Calculated properties

Within r2SCAN+rVV10, Sr2ScGaSe5 in Cmc21, no. 36 (calculated at 600 K) is found to have a frequency ω at which the normalized cumulative κL of 100 nm grains reaches 50% of 50 cm-1 and a frequency ω at which the normalized cumulative κL of 100 nm grains reaches 90% of 133 cm-1.
Within r2SCAN, β1-K2ThF6 (calculated at 300 K) is found to have a frequency ω at which the normalized cumulative κL of 100 nm grains reaches 50% of 55 cm-1 and a frequency ω at which the normalized cumulative κL of 100 nm grains reaches 90% of 275 cm-1.
Within r2SCAN+U, BaFe2(P2O7)F2 in Pmmn, no. 59 (calculated at 300 K) is found to have a frequency ω at which the normalized cumulative κL of 100 nm grains reaches 50% of 63 cm-1 and a frequency ω at which the normalized cumulative κL of 100 nm grains reaches 90% of 313 cm-1.
Within r2SCAN+rVV10, MnOSe in Pnma (at 600 K) is found to have a frequency ω at which the normalized cumulative κL of 100 nm grains reaches 50% of 79 cm-1 and a frequency ω at which the normalized cumulative κL of 100 nm grains reaches 90% of 152 cm-1.
Within r2SCAN+U, MgMnO3 in Pnma (at 600 K) is found to have a frequency ω at which the normalized cumulative κL of 100 nm grains reaches 50% of 114 cm-1 and a frequency ω at which the normalized cumulative κL of 100 nm grains reaches 90% of 409 cm-1.
Bi4MgTe7 in P-3m1, no. 164 (calculated at 300 K) was studied in r2SCAN+rVV10, where its frequency ω at which the normalized cumulative κL of 100 nm grains reaches 50% equals 34 cm-1 and its frequency ω at which the normalized cumulative κL of 100 nm grains reaches 90% equals 92 cm-1.
Within r2SCAN+U, VO2 in P-1 (at 300 K) is found to have a frequency ω at which the normalized cumulative κL of 100 nm grains reaches 50% of 97 cm-1 and a frequency ω at which the normalized cumulative κL of 100 nm grains reaches 90% of 339 cm-1.
CaV(BO3)2 in P-1, no. 2 (calculated at 600 K) was studied in r2SCAN+U, where its frequency ω at which the normalized cumulative κL of 100 nm grains reaches 50% equals 117 cm-1 and its frequency ω at which the normalized cumulative κL of 100 nm grains reaches 90% equals 342 cm-1.
As2O3 in P21, no. 4 (calculated at 300 K) was studied in r2SCAN+rVV10, where its frequency ω at which the normalized cumulative κL of 100 nm grains reaches 50% equals 60 cm-1 and its frequency ω at which the normalized cumulative κL of 100 nm grains reaches 90% equals 639 cm-1.
TlTbTe2 in R-3m, no. 166 (calculated at 300 K) was studied in r2SCAN+rVV10, where its frequency ω at which the normalized cumulative κL of 100 nm grains reaches 50% equals 32 cm-1 and its frequency ω at which the normalized cumulative κL of 100 nm grains reaches 90% equals 115 cm-1.
Sc3IrO6 in R-3, no. 148 (calculated at 600 K) was studied in r2SCAN, where its frequency ω at which the normalized cumulative κL of 100 nm grains reaches 50% equals 80 cm-1 and its frequency ω at which the normalized cumulative κL of 100 nm grains reaches 90% equals 268 cm-1.
Na2CoSe2 in Ibam, no. 72 (calculated at 300 K) was studied in r2SCAN, where its frequency ω at which the normalized cumulative κL of 100 nm grains reaches 50% equals 41 cm-1 and its frequency ω at which the normalized cumulative κL of 100 nm grains reaches 90% equals 103 cm-1.